crystal & symmetry & system & theory & substitution energy [eV] \\
\hline
NbW$_3$S$_7$Se & #8 & Sb-for-S substitution (site 4 of 7), 1 in 14 & rVV10 & 2.54 \\